| Compound | Functional | Remark | Result |
|---|---|---|---|
| isolated W adatom on Rh(110) | transition-state theory on RPBE with PBEsol's prefactor | the same calculation in r2SCAN+rVV10 missed its lab check on barriers; the adatom is metastable, as it's lower once it enters or rearranges the surface | rate constant k_hop(25 °C) per path, second easiest direction 3.9e-24 s⁻¹; rate constant k_hop(100 °C) per path, second easiest direction 5.6e-17 s⁻¹; rate constant k_hop(250 °C) per path, second easiest direction 8e-09 s⁻¹; rate constant k_hop(400 °C) per path, second easiest direction 0.00026 s⁻¹ |
| isolated Sn adatom on W(100) | transition-state theory on RPBE with r2SCAN+rVV10's prefactor | the same calculation in r2SCAN+rVV10 missed its lab check on barriers | rate constant k_hop(25 °C) per path, second easiest direction 6.8e-10 s⁻¹; rate constant k_hop(100 °C) per path, second easiest direction 1.6e-05 s⁻¹; rate constant k_hop(250 °C) per path, second easiest direction 1.6 s⁻¹; rate constant k_hop(400 °C) per path, second easiest direction 920 s⁻¹ |
| single Cl adatom on bare rutile TiO2(110) | transition-state theory on r2SCAN+rVV10 | this method missed its lab check on barriers; the search for paths was incomplete; may depend on the cell and k-mesh; depends on the slab's thickness | rate constant k_hop(25 °C) per path, second easiest direction 0.0012 s⁻¹; rate constant k_hop(100 °C) per path, second easiest direction 1.5 s⁻¹; rate constant k_hop(250 °C) per path, second easiest direction 4800 s⁻¹; rate constant k_hop(400 °C) per path, second easiest direction 420000 s⁻¹ |
| one adsorbed Ni atom on a (110)-oriented Cu substrate compressed by 1.5% along both in-plane directions | transition-state theory on r2SCAN+rVV10 | not checked against measurements | rate constant k_hop(25 °C) per path, second easiest direction 2.9e-12 s⁻¹; rate constant k_hop(100 °C) per path, second easiest direction 2.2e-07 s⁻¹; rate constant k_hop(250 °C) per path, second easiest direction 0.078 s⁻¹; rate constant k_hop(400 °C) per path, second easiest direction 93 s⁻¹ |
| a single Na adatom on bare GaN(10-10) | transition-state theory on r2SCAN+rVV10 | this method missed its lab check on barriers; the prefactor is assumed, and may be tenfold off | rate constant k_hop(25 °C) per path, second easiest direction 0.0035 s⁻¹; rate constant k_hop(100 °C) per path, second easiest direction 5.1 s⁻¹; rate constant k_hop(250 °C) per path, second easiest direction 22000 s⁻¹; rate constant k_hop(400 °C) per path, second easiest direction 2.5e+06 s⁻¹ |
| isolated Ag adatom on Ir(110) | transition-state theory on RPBE with PBEsol's prefactor | the same calculation in r2SCAN+rVV10 missed its lab check on barriers | rate constant k_hop(25 °C) per path, second easiest direction 14 s⁻¹; rate constant k_hop(100 °C) per path, second easiest direction 2600 s⁻¹; rate constant k_hop(250 °C) per path, second easiest direction 1e+06 s⁻¹; rate constant k_hop(400 °C) per path, second easiest direction 2.9e+07 s⁻¹ |
| Nb_1 on clean AlN(101̄0) | transition-state theory on HSE06//r2SCAN+rVV10 with r2SCAN+rVV10's prefactor | the same calculation in r2SCAN+rVV10 missed its lab check on barriers; assumes that the spin changes freely along the path; functionals disagree on its spin | rate constant k_hop(25 °C) per path, second easiest direction 2.7e-24 s⁻¹; rate constant k_hop(100 °C) per path, second easiest direction 6.6e-17 s⁻¹; rate constant k_hop(250 °C) per path, second easiest direction 1.8e-08 s⁻¹; rate constant k_hop(400 °C) per path, second easiest direction 0.00084 s⁻¹ |
| O_1 on clean GaAs(110) | transition-state theory on r2SCAN+rVV10 | this method missed its lab check on barriers; the saddle lies beneath the surface | rate constant k_hop(25 °C) per path, second easiest direction 8.9e-22 s⁻¹; rate constant k_hop(100 °C) per path, second easiest direction 5.9e-15 s⁻¹; rate constant k_hop(250 °C) per path, second easiest direction 3.6e-07 s⁻¹; rate constant k_hop(400 °C) per path, second easiest direction 0.0074 s⁻¹ |
| isolated In adatom on Al(110) | transition-state theory on PBEsol with r2SCAN+rVV10's prefactor | the same calculation in r2SCAN+rVV10 missed its lab check on barriers | rate constant k_hop(25 °C) per path, second easiest direction 1.4 s⁻¹; rate constant k_hop(100 °C) per path, second easiest direction 370 s⁻¹; rate constant k_hop(250 °C) per path, second easiest direction 220000 s⁻¹; rate constant k_hop(400 °C) per path, second easiest direction 7.6e+06 s⁻¹ |
| a single Na adatom on bare RuAl(110) | transition-state theory on rev-vdW-DF2 | the same calculation in r2SCAN+rVV10 missed its lab check on barriers; only a scale, as the barrier is under 3 kT | rate constant k_hop(400 °C) per path, second easiest direction 1.1e+11 s⁻¹ |
| N_1 on clean RuO₂(110) | transition-state theory on rev-vdW-DF2 | the same calculation in r2SCAN+rVV10 missed its lab check on barriers; the search for paths was incomplete; the adatom is metastable, as it's lower once it enters or rearranges the surface; a saddle lies slightly off the traced path | rate constant k_hop(25 °C) per path, second easiest direction 7.7e-10 s⁻¹; rate constant k_hop(100 °C) per path, second easiest direction 1.8e-05 s⁻¹; rate constant k_hop(250 °C) per path, second easiest direction 1.8 s⁻¹; rate constant k_hop(400 °C) per path, second easiest direction 1000 s⁻¹ |
| a single Ag adatom on bare NiAl(110) | transition-state theory on r2SCAN+rVV10 | this method missed its lab check on barriers | rate constant k_hop(25 °C) per path, second easiest direction 4.4e+06 s⁻¹; rate constant k_hop(100 °C) per path, second easiest direction 5.6e+07 s⁻¹; rate constant k_hop(250 °C) per path, second easiest direction 1e+09 s⁻¹; rate constant k_hop(400 °C) per path, second easiest direction 5.1e+09 s⁻¹ |
| isolated O adatom on clean β-Mo₂N(001) | transition-state theory on r2SCAN+rVV10 with rev-vdW-DF2's prefactor | this method missed its lab check on barriers; the slab's magnetism may be an artefact | rate constant k_hop(25 °C) per path, second easiest direction 18000 s⁻¹; rate constant k_hop(100 °C) per path, second easiest direction 1e+06 s⁻¹; rate constant k_hop(250 °C) per path, second easiest direction 1e+08 s⁻¹; rate constant k_hop(400 °C) per path, second easiest direction 1.3e+09 s⁻¹ |